First-principles data

- Zn₂SnO₄ (P₄₁₂₂) doped with 3.1×10^21 cm^-3 Ce on Zn sites (12.5% substitution), neutral dopant in a periodic supercell, site coordinated by 4 O, undoped r2SCAN lattice parameters, without SOC: r2SCAN (remark: the same calculation in HSE06 missed its lab check) optical effective mass along the c axis (undoped host, rigid bands, same electron concentration) 0.580 m₀, Drude effective mass transverse to the c axis of the dopant-free host with the same number of electrons in rigid bands 0.596 m₀
- P42/mnm SnO₂ with [I_O] = 1.7×10²¹ cm⁻³ (3.12% of O sites), dopants neutral and periodically arranged, cell fixed at undoped r2SCAN, Wyckoff site symmetry m, no SOC: HSE06 on r2SCAN geometries (remark: this method missed its lab check; the host is distorted throughout the cell; another form is close in energy, and other methods may prefer it) optical effective mass along the c axis (undoped host, rigid bands, same electron concentration) 0.376 m₀, Drude effective mass transverse to the c axis of the dopant-free host with the same number of electrons in rigid bands 0.463 m₀
- InGaZnO4 (R3m) with F on 1% of the O sites (4.9×10²⁰ cm⁻³), crystal with Ga and Zn in separate layers, periodic array of neutral dopants, site beside 1 Ga and 3 Zn, at the undoped r2SCAN lattice, site symmetry 3m, no spin-orbit coupling: TASK on r2SCAN geometries (remark: the same calculation in HSE06 missed its lab check; another form is close in energy, and other methods may prefer it) optical effective mass along the c axis (undoped host, rigid bands, same electron concentration) 0.376 m₀, Drude effective mass transverse to the c axis of the dopant-free host with the same number of electrons in rigid bands 0.366 m₀
- 2H-phase MoS₂ (P63/mmc) with 1.56% As-for-S substitution (dopant concentration 5.8×10²⁰ cm⁻³), layered bulk, neutral dopants in a periodic supercell, undoped r2SCAN+rVV10 lattice parameters, without SOC: LAK on r2SCAN+rVV10 geometries (remark: the same calculation in HSE06 missed its lab check) hole optical effective mass along c from the rigid bands of the pristine host at equal carrier density 1.05 m₀, optical effective mass perpendicular to the c axis of the undoped host in the rigid-band approximation at the same hole concentration 0.759 m₀
- 1.4×10²¹ cm⁻³ Zn-doped InAlP₂ (P-4m2 host, Al-site dopant fraction 12.5%), ordered alloy, periodic dopants in charge state q = 0, undoped lattice parameters from r2SCAN, w/o SOC: LAK on r2SCAN geometries (remark: the same calculation in HSE06 missed its lab check) hole optical effective mass along c from the rigid bands of the pristine host at equal carrier density 0.758 m₀, optical effective mass perpendicular to the c axis of the undoped host in the rigid-band approximation at the same hole concentration 0.720 m₀
- InN:C (P6_3mc, N_C = 8.9×10²⁰ cm⁻³, substitutional on 2.78% of the In sublattice), dopants neutral and periodically arranged, cell fixed at undoped r2SCAN, Wyckoff site symmetry m, no SOC: HSE06 on r2SCAN geometries (remark: this method missed its lab check) optical effective mass along the c axis (undoped host, rigid bands, same electron concentration) 0.361 m₀, Drude effective mass transverse to the c axis of the dopant-free host with the same number of electrons in rigid bands 0.396 m₀
- HfS₂ in space group P-3m1 doped to 6.2×10²⁰ cm⁻³ with N on the S sublattice (2.08% of sites), layered bulk, neutral dopants in a periodic supercell, undoped r2SCAN+rVV10 lattice parameters, without SOC: HSE06 on r2SCAN+rVV10 geometries (remark: this method missed its lab check) hole optical effective mass along c from the rigid bands of the pristine host at equal carrier density 0.386 m₀, optical effective mass perpendicular to the c axis of the undoped host in the rigid-band approximation at the same hole concentration 1.76 m₀
- γ-InSe (R3m) doped with Cd on 2% of the In sites (3.4×10²⁰ cm⁻³), bulk, neutral dopants in a periodic supercell, site with 3 Se and 1 In neighbors above the layer midplane (along z), pristine r2SCAN+rVV10 lattice constants, 3m site symmetry, SOC neglected: LAK on r2SCAN+rVV10 geometries (remark: the same calculation in HSE06 missed its lab check; another form is close in energy, and other methods may prefer it) hole optical effective mass along c from the rigid bands of the pristine host at equal carrier density 0.219 m₀, optical effective mass perpendicular to the c axis of the undoped host in the rigid-band approximation at the same hole concentration 1.44 m₀